DFT results

We ran HSE on tetragonal VNi2AgS4 (space group P-42m) (remark: doubtful) and found that its calculated band gap is 1.15 eV.